Simulation summary

Crystal & Symmetry & System & Functional & Computed band gap [eV] \\
\hline
Ga$_{3}$Ru$_{2}$Ca & Cmcm & (110) surface plane, film 12.1 angstroms in thickness & r²SCAN & 0.0 \\
Al$_{3}$Ag$_{2}$ & R-3m & - & GGA-PBEsol & 0.0 \\
Ni$_{5}$Rh$_{4}$Cr$_{4}$ & I4/m & (110) surface plane, film 13.0 angstroms in thickness & r²SCAN+rVV10 & 0.0 \\
Al$_{2}$RhRu & Fm-3m & (110) surface plane, film 6.3 angstroms in thickness & LDA & 0.0 \\
Al$_{6}$P$_{5}$Sb & C2 & (100) surface plane, film 17.7 angstroms in thickness & HSE & 1.4 \\
VHf$_{2}$Si$_{2}$Ge & Cmmm & - & r²SCAN & 0.0 \\
Ga$_{3}$Pt$_{2}$Mg$_{4}$ & C2/m & (001) surface plane, film 10.9 angstroms in thickness & HSE & 0.0 \\
SiSn & I2$_{1}$3 & (001) surface plane, film thickness: 10.7 Å, termination: H & r²SCAN+SOC & 0.0 \\